First-principles data

PdCd₁₅Hg₁₆O₁₆Se₁₆ (P1, No. 1); HSE06; computed band gap 0.29 eV